* (010)-oriented Al2GeSiO7 surface (Cm, no. 8), film thickness 3.9 Å: r2SCAN (remark: doubtful: it includes the strain energy of another functional's geometry) E_surf 2.36 J/m2
* YSc4N5 (C2/m), (100) surface, 9.3 Å film: PET-OMat-S (machine-learned potential) E_surf 2.66 J/m2
* (11-20)-oriented BeSiP2 surface (R3m, no. 160), film thickness 10.8 Å: WC (remark: doubtful: it includes the strain energy of another functional's geometry) E_surf 1.05 J/m2
* MoRu (Pm-3m), (110) surface, 8.8 Å film: r2SCAN+D3(BJ)-ATM (remark: doubtful: the cells may differ in a second way, such as a distortion that only some of them made, so their differences needn't come from the stated change) E_surf 2.15 J/m2
* (001)-oriented ordered Ge0.5Si0.5O2 surface (P21/c, no. 14), film thickness 9.4 Å: PBE (remark: doubtful: it includes the strain energy of another functional's geometry) E_surf 1.42 J/m2
* (0001)-oriented beta-Ge3N4 surface (P63/m, no. 176), film thickness 6.2 Å: PBE (remark: doubtful: it includes the strain energy of another functional's geometry) E_surf 1.84 J/m2
* (100)-oriented NiCo2Si6 surface (I4/mmm, no. 139), film thickness 7.6 Å: PBE E_surf 1.58 J/m2
* (001)-oriented TiTa2C3 surface (Immm, no. 71), film thickness 14.1 Å: PBEsol (remark: doubtful: it includes the strain energy of another functional's geometry) E_surf 4.12 J/m2
* (0001)-oriented corundum-type In2O3 surface, film thickness 7.3 Å: TPSS (remark: doubtful: it includes the strain energy of another functional's geometry) E_surf 1.15 J/m2
* (110)-oriented rock-salt ScN surface (Fm-3m, no. 225), film thickness 11.1 Å: PBEsol E_surf 2.96 J/m2
* (110)-oriented MoB4 surface (Immm, no. 71), film thickness 7.6 Å: PET-OMat-S (machine-learned potential) E_surf 1.87 J/m2
* Na6PbO5 (I4mm), (100) surface, 3.9 Å film: PBE E_surf 0.93 J/m2
* (001)-oriented ordered Hf0.5Ti0.5Si2 surface (P2/c, no. 13), film thickness 12.1 Å: PBEsol E_surf 2.02 J/m2
* LaScGe (I4/mmm), (100) surface, 4.3 Å film: PET-MAD-S 1.6 (machine-learned potential) E_surf 1.07 J/m2
* EuMnCoAs2 (I-4m2), (100) surface, 7.9 Å film: PBEsol E_surf 1.47 J/m2
* (010)-oriented PbSi2Ge3 surface (Imm2, no. 44), film thickness 18.4 Å: MACE-MPA-0 (machine-learned potential) E_surf 0.82 J/m2
* PtNiGe2 (P21/m), (010) surface, 7.2 Å film: PBE (remark: doubtful: it includes the strain energy of another functional's geometry) E_surf 1.28 J/m2
* (10-10)-oriented Rh2Th surface (P63/mmc, no. 194), film thickness 12.1 Å: MACE-MPA-0 (machine-learned potential) E_surf 1.53 J/m2
* (11-20)-oriented ordered Ga0.5Al0.5N surface (P3m1, no. 156), film thickness 6.3 Å: SevenNet-l3i5 (machine-learned potential) E_surf 1.90 J/m2
* (111)-oriented antifluorite SnMg2 surface, film thickness 15.6 Å: RPBE (remark: doubtful: it includes the strain energy of another functional's geometry) E_surf 0.38 J/m2
* (11-20)-oriented AuCoMg4Li2 surface (R-3m, no. 166), film thickness 11.3 Å: PBEsol E_surf 1.01 J/m2
* (010)-oriented SnGe2SeTe2 surface (P3m1, no. 156), film thickness 4.2 Å: PBE E_surf 0.17 J/m2
* wurtzite ZnO (P63mc), (10-10) surface, 5.6 Å film: SevenNet-l3i5 (machine-learned potential) E_surf 0.79 J/m2
* (11-20)-oriented ordered Cs0.5Na0.5F surface (R-3m, no. 166), film thickness 7.6 Å: PBEsol E_surf 0.22 J/m2
* (100)-oriented ZnMg5O6 surface (C2/m, no. 12), film thickness 6.3 Å: SevenNet-l3i5 (machine-learned potential) E_surf 0.86 J/m2
* (0001)-oriented ordered W0.8Mo0.2 surface (R-3m, no. 166), film thickness 4.6 Å: EAM (force field) E_surf 3.36 J/m2
* (11-20)-oriented AsP surface (R3m, no. 160), film thickness 5.4 Å: PBE (remark: doubtful: it includes the strain energy of another functional's geometry) E_surf 0.48 J/m2
* (11-20)-oriented ordered In0.5Ga0.5P surface (P3m1, no. 156), film thickness 8.0 Å: PBEsol E_surf 0.62 J/m2
* C40 VSi2 (P6422), (0001) surface, 8.5 Å film: MACE-MPA-0 (machine-learned potential) E_surf 1.93 J/m2
* CuPt-ordered InGaAs2 (R3m), (11-20) surface, 10.6 Å film: PBE E_surf 0.45 J/m2
* (11-20)-oriented ordered Ga0.2Al0.8Sb surface (R3m, no. 160), film thickness 8.7 Å: MACE-MPA-0+D3(BJ) (machine-learned potential) E_surf 0.71 J/m2
* (101)-oriented ordered Mg2Si0.5Ge0.5 surface (P4/mmm, no. 123), film thickness 10.9 Å: PBE E_surf 0.57 J/m2